Within r2SCAN meta-GGA, MgVO₃ [Cm] is found to have an E_f of -2.7 eV/atom.